DFT results

[r²SCAN+rVV10] α-cristobalite SiO2(101) surface with 4.9 single silanol groups per nm², band of the symmetric C-H stretch of CH3 bonded to N (6 modes per cell) at the reacting site after the step B-O-H* + Hf(NMe2)4 → B-O-Hf(NMe2)3* + HNMe2 (earlier: BCl3 binds at O-H and loses Cl as HCl, then H2O replaces the grafted group's Cl with OH, releasing HCl (twice)), slab model with a cell area of 1.6 nm² (remark: such values missed their lab check in r2SCAN+rVV10; the product may have lower forms): intensity-weighted band centre (harmonic) = 2939 1/cm, fundamental frequency in the Morse oscillator model = 2810 1/cm, harmonic frequency with H replaced by D = 2112 1/cm
[HSE] a Ga vacancy near the interface of pseudomorphic Al0.5Ga0.5N on GaN(0001), 3.5 Å into the Al0.5Ga0.5N from interface 2, the N face, (000-1), of GaN against Al0.5Ga0.5N, at a site bonded to 4 N (remark: one site in one model; this method missed its lab check): Fermi level position above the GaN VBM where the stable charge state changes between 0 and -1 = 1.23 eV, Ec − E(0/-1), GaN = 1.98 eV, Fermi level position above the Al0.5Ga0.5N VBM where the stable charge state changes between 0 and -1 = 1.65 eV, Ec − E(0/-1), Al0.5Ga0.5N = 2.50 eV, Fermi level position above the GaN VBM where the stable charge state changes between -1 and -2 = 1.66 eV, Ec − E(-1/-2), GaN = 1.55 eV
[HSE] ZnMgO2 (Pmc21), Pd interstitial (Pd_i), alloy with ordered site occupancies (remark: a lower state may be missing; this method missed its lab check on levels): no-phonon line energy for hole trapping by the defect in charge state 0 = 2.17 eV, Franck–Condon shift for hole capture at charge 0 = 1.21 eV, luminescence peak if a centre of charge 0 captures a hole radiatively = 0.97 eV, emission bandwidth at 300 K for hole capture by a center of charge 0 = 0.65 eV
[DD-PBE0 on HSE06 geometries] sapphire (alumina), substitutional Si on the Al site adjacent to substitutional Mg on the Al site (SiAl–MgAl), charge +1, spin 1/2, about C1 symmetry, nucleus: O with 3 Al at 1.87 to 2.05 Å and 1 Mg at 2.33 Å, with the most spin: isotropic ¹⁷O hyperfine constant A_iso = -56.5 MHz, A_dip(¹⁷O) (A∥ = A_iso + 2A_dip) = -118 MHz, ¹⁷O NQCC = -13.2 MHz, Voronoi spin population of the atom = 0.762 electrons
[PW6B95-D3(BJ)//ωB97X-D3(BJ)] the gas-phase oxidative addition MoCl4 + Cl2 → MoCl6 (remark: the same calculation in ωB97M-V missed its lab check on activation energies): transition-state enthalpy relative to the separated reactants at 298 K for the triplet pathway = 63.9 kJ mol⁻¹
[ωB97M-V/C-PCM//B3LYP-D4] wet-etch step in which HF in water breaks the Si-O bond of the SiO2 cluster model Si(OH)2F-OSiH3, microsolvated by 2 extra waters, 1 mol/L etchant, associative route (remark: this method missed its lab check; the change with temperature is unreliable): log10 of the per-bond transition state theory rate in s⁻¹ at 80 °C in 1 M etchant = 2.9
[r²SCAN] niobium disilicide (NbSi2) (P6222), substitutional Pd on the Nb site (PdNb): Bader charge on Pd = -0.52 e, local magnetic moment on Pd = 0 μB, relaxation volume = -1.7 Å3, d_min(Pd-Si) = 2.62 Å, d_min(Pd-Nb) = 3.24 Å
[r²SCAN+rVV10//rev-vdW-DF2] reaction Cu(hfac)(cod)* → Cu(cyclo[CCH2CH2CHCHCH2CH2CH])(hfac)* + H* on Al-terminated θ-CuAl2(001) precovered with 21.9 Cu per nm², 1.83 nm² cell, cod: 1,5-cyclooctadiene, hfac: hexafluoroacetylacetonate (remark: the same calculation in rev-vdW-DF2 missed its lab check on clean surfaces' barriers; the surface itself rearranges; the layer rearranges into a lower form than its reference; an adsorbed state may be short-lived; it may split as it lands; counts from the reactant's rearranged layer; the layer is metastable): forward barrier Ea,fwd, referenced to the adsorbed reactant = 0.77 eV
[HSE] antiferrodistortive strontium titanate, substitutional Ni on the Ti site (NiTi), charge -1, spin 1/2, about C1 symmetry, nucleus: O with 1 Ti at 1.84 Å, 1 Ni at 2.05 Å and 4 Sr at 2.66 to 2.76 Å, 2.05 Å from the atom with the most spin, mean of 2 alike (remark: some of the distortion may be the host's own): smallest-magnitude principal value of the ¹⁷O hyperfine tensor = -53.1 MHz, ¹⁷O principal hyperfine coupling constant (middle by magnitude) = -53.2 MHz, ¹⁷O A-tensor eigenvalue of largest magnitude = -87.6 MHz, core contribution to the ¹⁷O Fermi contact term = 8.75 MHz
[ωB97M-V/SMD//B3LYP-D4 with no outer waters] the aqueous conversion of [La(H3SiO4)(OH)(H2O)6]⁺ (square antiprismatic, singlet, ligand bound by 1 O, protonated at O ×3) to [La(H3SiO4)(OH)(H2O)5]⁺ (capped trigonal prismatic, singlet, ligand bound by 1 O, protonated at O ×3), balanced by liquid water; ligand, in any protonation state: silicate (remark: not checked against measurements): change in standard Gibbs free energy at 25 °C = 4.1 kJ mol⁻¹
[r²SCAN+rVV10] single V atom on freestanding 1T-PtS2 monolayer with two S vacancies at nearest sites on opposite faces, at the highest point of the minimum-energy path through the sheet: distance from the sheet's mid-plane = 1.29 Å, Bader charge of V = 1.31 e, Hirshfeld spin population of V, N↑ − N↓ = 1.78 μB, total magnetisation = 1 μB, d_min(V–Pt) = 2.33 Å, energy required to deform the sheet = 1.50 eV
[r²SCAN molecular dynamics] initially bare Ge(100), with buckled dimers (p(2×2)), then modified (added HF: 3.1 per nm²), recoil ejection of F from the surface, kick along the outward normal to the F atom, which has 1 F-Ge bond to the surface and is outermost, 1.28 nm² cell at 0 K, one trajectory after a recoil of 5.242 eV: normal kinetic energy of the F atom at 7.74 fs = 3.93 eV, normal kinetic energy of the F atom at 16.64 fs = 2.51 eV, normal kinetic energy of the F atom at 27.14 fs = 1.62 eV, normal kinetic energy of the F atom at 40.64 fs = 1.12 eV, normal kinetic energy of the F atom at 57.14 fs = 0.85 eV